Q: What does LAK on r2SCAN geometries give for a Ga atom (bonded to 5 O; 3.88 Å from the defect) at interstitial H (charge -1; as H on metal; nearest metals Ga at 1.6 Å, Zn at 1.8 Å, Ga at 2.9 Å, In at 3.0 Å and Ga at 3.2 Å) in amorphous InGaZnO4 (remark: such values missed their lab check; a learned potential made the glass; usually not the lowest form at this charge; the sign means little, as η is near 1)?
A: The quadrupole coupling C_Q of ⁷¹Ga is 10.2 MHz.